Calculated properties

hexagonal Laves phase TiFe$_2$ by PBEsol => magnetic moment 0.37 μB/atom